- TaNb (Cmmm): r2SCAN+rVV10 elongation of the equilibrium shape 1, flatness of the equilibrium shape 1.01, mean surface energy of the equilibrium shape 2.751 J/m², formation energy of a 5 nm particle 0.390 eV per atom, sphericity of the equilibrium shape 0.95
- Tb2PdGe2 (C2/m): r2SCAN+rVV10 elongation of the equilibrium shape 1.1, flatness of the equilibrium shape 1.2, share of the equilibrium shape on its main form of face 21 %, mean surface energy of the equilibrium shape 1.40 J/m², formation energy of a 5 nm particle -0.808 eV per atom, sphericity of the equilibrium shape 0.93
- HfMo2 (Fd-3m, no. 227): r2SCAN elongation of the equilibrium shape 1, flatness of the equilibrium shape 1, mean surface energy of the equilibrium shape 2.90 J/m², formation energy of a 5 nm particle 0.230 eV per atom, sphericity of the equilibrium shape 0.98
- Ta3Ge2 (P4/mbm, no. 127): r2SCAN elongation of the equilibrium shape 1, flatness of the equilibrium shape 1.04, share of the equilibrium shape on its main form of face 56 %, mean surface energy of the equilibrium shape 1.708 J/m², formation energy of a 5 nm particle -0.102 eV per atom, sphericity of the equilibrium shape 0.95
- MnFeGa2 (P4/mmm): r2SCAN elongation of the equilibrium shape 1.09, flatness of the equilibrium shape 1, mean surface energy of the equilibrium shape 1.31 J/m², formation energy of a 5 nm particle -0.036 eV per atom, sphericity of the equilibrium shape 0.90
- Sc6As2S (C2/m): r2SCAN elongation of the equilibrium shape 1.02, flatness of the equilibrium shape 1.08, share of the equilibrium shape on its main form of face 43 %, mean surface energy of the equilibrium shape 1.083 J/m², formation energy of a 5 nm particle -1.025 eV per atom, sphericity of the equilibrium shape 0.91
- Cu2AlSe3 (Cc, no. 9): r2SCAN+rVV10 elongation of the equilibrium shape 1.07, flatness of the equilibrium shape 1.008, mean surface energy of the equilibrium shape 0.64 J/m², formation energy of a 5 nm particle -0.450 eV per atom, sphericity of the equilibrium shape 0.94
- Nd3Sb2Se (Immm, no. 71): r2SCAN+rVV10 elongation of the equilibrium shape 1, flatness of the equilibrium shape 1.002, mean surface energy of the equilibrium shape 0.70 J/m², formation energy of a 5 nm particle -1.495 eV per atom, sphericity of the equilibrium shape 0.81